Simulation summary

Task: estimate the DFT-HSE06 result for Cl4 K1 Pd1 Rb1 (space group Pmmm, #47).
Answer: computed Eg 3.16 eV